| Formula | Symmetry | Method | Remark | Enthalpy of mixing ΔH$_{mix}$ from the R-3 end members Mg$_{3}$TeO$_{6}$ and Mg$_{3}$SeO$_{6}$ [meV/atom] |
|---|---|---|---|---|
| Mg$_{6}$TeSeO$_{12}$ | R-3, No. 148 | rSCAN | doubtful: it includes the strain energy of another functional's geometry | 9.204 |